Calculated properties

Task: estimate the harmonic transition-state theory on RPBE//rev-vdW-DF2 result for the reaction Ru(tmm)(CO)3* → Ru(CH2C(CH)CH2)(CO)3* + H* on Al-terminated RuAl(100) precovered with 6.2 CH3 per nm² (1.61 nm² cell, tmm: trimethylenemethane) (remark: the barrier may be too high, as the path starts above the reactants' lowest state; the barrier may be too low, as DFT didn't follow the whole path; may be too fast, as any rise to the separated fragments isn't counted; the reactant is unbound in this method, so this means little).
Answer: log10 of the rate constant of the forward reaction in s⁻¹ at 200 °C -12.2, log10 of the rate constant of the forward reaction in s⁻¹ at 300 °C -7.7 and log10 of the rate constant of the forward reaction in s⁻¹ at 400 °C -4.5

Task: estimate the harmonic transition-state theory on optB88-vdW//rev-vdW-DF2 result for the elementary step (CH$_{3}$)$_{3}$CNH$_{2}$* + O* ⟶ CH$_{3}$C(CH$_{2}$)(CH$_{3}$)NH$_{2}$* + OH* on O-precovered Mo(110) at 10.7 O per nm² (in-plane cell area 1.12 nm²) (remark: the same calculation in rev-vdW-DF2 missed its lab check on clean surfaces' barriers; the layer has a lower arrangement that the search missed; the layer rearranges into a higher form than its reference, and a lower one may exist; may be too fast, as any rise to the separated fragments isn't counted).
Answer: log10 of the site-normalized forward rate constant in s⁻¹ at unit coverages, 200 °C -3.8, log10 of the site-normalized forward rate constant in s⁻¹ at unit coverages, 300 °C -1.0 and log10 of the site-normalized forward rate constant in s⁻¹ at unit coverages, 400 °C 0.9

Q: What does harmonic transition-state theory on RPBE//rev-vdW-DF2 give for dissociation of adsorbed Mo(CH$_{3}$NCH$_{2}$) into adsorbed Mo and adsorbed CH$_{3}$NCH$_{2}$ on Si-terminated Mo$_{3}$Si(110) precovered with 17.7 Si atoms/nm² (in-plane cell area 1.35 nm²) (remark: the surface itself rearranges; the barrier may be too high, as the path starts above the reactants' lowest state; the search may have missed a lower arrangement of the layer; only an estimate, as no saddle converged)?
A: The log10 of the rate constant of the forward reaction in s⁻¹ at 200 °C is -1.2, the log10 of the rate constant of the forward reaction in s⁻¹ at 300 °C is 1.5 and the log10 of the rate constant of the forward reaction in s⁻¹ at 400 °C is 3.3.

Task: estimate the harmonic transition-state theory on rev-vdW-DF2 result for the reaction SiH(CH3)3* → SiH(CH3)2* + CH3* on Ir(111) precovered with 1.9 hfac per nm² (1.61 nm² cell, hfac: hexafluoroacetylacetonate) (remark: this method missed its lab check on clean surfaces' barriers; the barrier may be too high, as the path starts above the reactants' lowest state; may be too fast, as any rise to the separated fragments isn't counted; further bonds break past the saddle).
Answer: log10 of the rate constant of the forward reaction in s⁻¹ at 200 °C -5.4, log10 of the rate constant of the forward reaction in s⁻¹ at 300 °C -1.9, log10 of the rate constant of the forward reaction in s⁻¹ at 400 °C 0.5 and log10 of the reactive sticking coefficient at 300 °C, neglecting site blocking by the layer -14.5